| crystal | system | theory | remark | result |
|---|---|---|---|---|
| hydroxylated monoclinic ZrO2(-111), with 4.5 bridging OH per nm² | C atom (in C6H13S; bonded to 3 H and C) of reacted HexSH (split into C6H13S (on Zr) and H (on O)), coverage 0.75 per nm² | PBEsol ΔSCF on r²SCAN+rVV10 geometries | its lab check passed, but had no case like this; other products may be lower | core-level C 1s binding energy (from the vacuum level of the adsorbate-free surface, calibrated to one measured line) 289.24 eV |
| ion-pair dissociation of gaseous Bi(SiH3) into Bi⁺ and SiH3⁻ by electron impact | - | PBE0-D3(BJ)//ωB97X-D3(BJ) | not checked against measurements; an atom's spin-orbit lowering may be too small | thermochemical threshold energy at 0 K 8.08 eV |
| gas-phase dissociative ionization e⁻ + Si(NMe2)3(OEt) → Si(NMe2)2(OEt)⁺ + NMe2 + 2 e⁻ | - | ωB97M-V//ωB97X-D3(BJ) | not checked against measurements | thermochemical threshold energy at 0 K 9.48 eV |
| gas-phase dissociation B(iPr)Cl2 → B(iPr)Cl + Cl | - | ωB97M-V//ωB97X-D3(BJ) | not checked against measurements | bond dissociation energy at 0 K 5.30 eV |
| the gas-phase dissociative ionization e⁻ + SbCl2(NHMe) → SbCl2 + NHMe⁺ (rearranged) + 2 e⁻ | - | CCSD(T)//ωB97X-D3(BJ) | not checked against measurements | thermochemical threshold energy at 0 K 8.66 eV |
| fluorinated β-Ga2O3(010) with 11.6 F/nm² | reaction GaCl2* + F* + SiCl4(g) → GaCl3* + SiFCl3(g) at a top Ga atom (originally bonded to 3 F and 2 O), 1.37 nm² supercell | rev-vdW-DF2//r²SCAN+rVV10 | not checked against measurements; a state may be metastable; the surface is metastable, as it has a lower form | reaction energy of the ligand's uptake -0.17 eV |
| silicon-doped HfO2 in the polar Pca2_1 phase, Si on 6.25% of cation sites | (001) thin film under -2% biaxial strain, one quasirandom Hf30Si2O64 supercell | DFT (LDA) | not checked against measurements | mean static permittivity (at fixed strain) 21.5; static permittivity normal to the film (at fixed strain) 23.9; mean optical permittivity 5.10; static permittivity along the long axis a (at fixed strain) 18.1; static permittivity along b (at fixed strain) 22.4; static permittivity along the polar axis c (at fixed strain) 23.9 |
| α-quartz SiO2(0001) with a silanol number of 9.7 OH/nm² (all geminal) | etch step (*O)2SiF2 + CHF3(g) → (*O)SiF3 + *OCHF2 (CHF3 breaking the Si-O back bond), cell area 1.44 nm² | transition-state theory on r²SCAN+rVV10 | this method missed its lab check on barriers | log10 of the rate of crossing the barrier in s⁻¹ (from the gas at 1 Torr, per free site, 25 °C) -41.4; log10 of the rate of crossing the barrier in s⁻¹ (from the gas at 1 Torr, per free site, 250 °C) -23.6; log10 of the rate of crossing the barrier in s⁻¹ (from the gas at 1 Torr, per free site, 600 °C) -13.8; log10 of the rate constant of crossing the barrier in s⁻¹ (from the adsorbed state, 25 °C) -36.5; log10 of the rate constant of crossing the barrier in s⁻¹ (from the adsorbed state, 250 °C) -16.5; log10 of the rate constant of crossing the barrier in s⁻¹ (from the adsorbed state, 600 °C) -5.8 |
| an isolated pair of neutral Ne and Ga atoms | lowest electronic state found, relative to the separate atoms | scalar-relativistic PBE0 | not checked against measurements | interaction energy (0.15 Å apart) 10388.7 eV; interaction energy (0.2 Å apart) 5945.3 eV; interaction energy (0.25 Å apart) 3797.3 eV; interaction energy (0.3 Å apart) 2510.1 eV; interaction energy (0.35 Å apart) 1691.8 eV; interaction energy (0.4 Å apart) 1176.0 eV |
| gas-phase ligand exchange Ru(EtCp)(dmpd) + Al(CH3)3 → Ru(dmpd)(CH3) + Al(EtCp)(CH3)2 | dmpd: 2,4-dimethylpentadienyl | ωB97X-D3(BJ) | - | transition-state entropy at 298 K and 1 bar (relative to the separated reactants, singlet path, step 1 of 2) -205.1 J/(mol K); zero-point contribution to the transition-state enthalpy (relative to the separated reactants, singlet path, step 1 of 2) 3.8 kJ/mol |
| a Si dangling bond (backed by three Si) near the interface of HfO2/SiO2 on Si(001) | 0.6 Å into the Si from interface 4, the lower (001) face of Si against SiO2, total charge 0, reaction: Si• + H2 → Si-H + H | RPBE + transition-state theory with a kT/h prefactor | one path at one site in one model; the released atom ends up bonded, not free; an end point may not be fully relaxed; more than one step, with one saddle converged; the same calculation in HSE06 missed its lab check | log10 of the zero-point-corrected forward rate per second (at 125 °C) 1.3; log10 of the zero-point-corrected forward rate per second (at 400 °C) 6.3 |
| low-density amorphous InGaZnO4 (5.53 g/cm³) | O atom (neighbours Zn at 1.95 Å (which has 4 O), Zn at 1.95 Å (4 O), Zn at 2.02 Å (4 O), Zn at 2.04 Å (4 O); 3.45 Å from the defect) at an O vacancy (charge 0; the missing O was bonded to 1 In, 1 Ga and 1 Zn; nearest metals Zn at 1.4 Å, Ga at 1.7 Å, In at 1.9 Å, Zn at 2.8 Å and Zn at 3.4 Å) | r²SCAN ΔSCF | not checked against measurements; a learned potential made the glass | core-level O 1s binding-energy shift (relative to its element's mean in the defect-free film) 0.03 eV |
| wurtzite aluminum nitride | aluminum-site phosphorus, charge -3, spin 1/2, about C1 symmetry, nucleus: Al with 4 N at 1.85 to 1.90 Å, 5.64 Å from the atom with the most spin | DFT-HSE06 | this charge is never the stable one; rough, as it's sensitive to the k-mesh; the isotropic part lacks core polarization | isotropic ²⁷Al hyperfine coupling a 9.46 MHz; axial ²⁷Al hyperfine coupling b (A∥ = a + 2b) 0.27 MHz |
| [Ni(H3SiO4)(OH)(H2O)4](aq) | octahedral, triplet, ligand bound by 1 O, protonated at O ×3; ligand, in any protonation state: silicate | ωB97M-V/SMD//B3LYP-D4 with no outer waters | - | Wiberg bond order from Ni to the ligand's O 0.21; Wiberg bond order from Ni to hydroxide 0.25; lowest Wiberg bond order from Ni to water 0.13; highest Wiberg bond order from Ni to water 0.15 |
| rutile TiO2 | (101) film clamped to the lattice of MoO2, space group P1, the ideal rutile cell's axes, single domain at 0 K and fixed strain | DFT (LDA) | the same calculation in r2SCAN+rVV10 missed its lab check; undoped rutile TiO2 comes out much too soft | permittivity between fields of ±1 MV/cm (normal to the film) 161; polarization induced by 1 MV/cm (normal to the film, in the stiffer sense) 13.95 μC/cm²; energy density stored at 1 MV/cm (normal to the film, in the stiffer sense) 7.18 J/cm³ |
| the gas-phase oxidative addition CoCp(CO) + NH3 → CoH(NH2)Cp(CO) | - | transition-state theory with Eckart tunneling on PBE0-D3(BJ)//ωB97X-D3(BJ) | the same calculation in ωB97M-V missed its lab check on rates; needs a change of spin, so may be far slower; may be far slower at low pressure | log10 of the rate constant in cm³ molecule⁻¹ s⁻¹ (100 °C, singlet path, high-pressure limit) -29.4; log10 of the rate constant in cm³ molecule⁻¹ s⁻¹ (200 °C, singlet path, high-pressure limit) -26.2; log10 of the rate constant in cm³ molecule⁻¹ s⁻¹ (300 °C, singlet path, high-pressure limit) -24.1; log10 of the rate constant in cm³ molecule⁻¹ s⁻¹ (400 °C, singlet path, high-pressure limit) -22.6 |
| nitrogen substituting for oxygen in amorphous indium zinc oxide with In:Zn = 5:1 | at an O site with original Zn–O bonds of 1.97 and 2.01 Å and In–O bonds of 2.16 and 2.18 Å | HSE06 (relaxed in HSE06) | a learned potential made the glass; not checked against measurements, and a related check on crystals missed; the RPA puts such levels lower in energy; one site in one model | transition level below conduction band (+1/-1) 0.34 eV |
| face-centered cubic platinum | substitutional niobium atom | DFT-PBEsol | this method missed its lab check | relaxation volume 1.5 Å³; slope of the formation energy with tensile biaxial strain in the (111) plane -21 meV/%; slope of the formation energy with tensile strain under uniaxial stress along [100] -5 meV/% |
| α-aluminum fluoride | aluminum-site tantalum, atoms exchanged with reservoirs of the pure elements | r²SCAN with HSE06 band edges | not checked against measurements | formation energy with Fermi level in mid gap 3.69 eV; most stable charge with Fermi level in mid gap 1 e |
| GeH(GeH3)F-GeH3 + HO2⁻ reaction (aqueous Ge-Ge oxidation, cluster model of Ge) | stepwise oxidation mechanism, 3 additional explicit waters, etchant concentration 1 mol/L | r²SCAN-D4/SMD//B3LYP-D4 | this method missed its lab check; no saddle was found, so a constrained structure stands in for it; in ωB97M-V/SMD it lies below a neighboring minimum, so is no barrier from that side | Gibbs energy of the first transition state relative to the separated reactants (Ge-O forms, 25 °C) 17.2 kJ/mol |
| CH2C(O)CHC(CH2)O adsorbed on Rh(111) already carrying 3.0 I adatoms per square nanometre | supercell area of 1.01 nm² | rev-vdW-DF2 | - | shortest bond from adsorbate C to surface Rh 2.12 Å; shortest bond from adsorbate O to surface Rh 2.08 Å; longest C-C bond length within the adsorbate 1.47 Å; longest C-O bond length within the adsorbate 1.32 Å |
| W(CH3)* → W* + CH3* on the W(110) surface | - | rev-vdW-DF2 | - | W-C distance in the transition state (breaking bond) 2.70 Å; magnitude of the transition state's imaginary frequency (rigid slab) 161 cm-1; net Bader charge on the adsorbate in the transition state -0.49 e; zero-point correction to the forward barrier 0.00 eV |
| decomposition of surface-bound RuCl2(CO)3 to surface-bound RuCl2(CO)2 and CO on aluminum-terminated RuAl(100) | - | r²SCAN+rVV10//rev-vdW-DF2 | the same calculation in rev-vdW-DF2 missed its lab check; it probably has a faster way to split | activation barrier from the adsorbed reactant 0.67 eV; energy of the transition state relative to the gas-phase reactant -3.91 eV |
| cesium–bismuth neutral-atom pair in isolation | lowest state found, referenced to the free atoms | scalar-relativistic MP2 | not checked against measurements | interaction energy (1 Å apart) 409.5 eV; interaction energy (1.1 Å apart) 269.3 eV |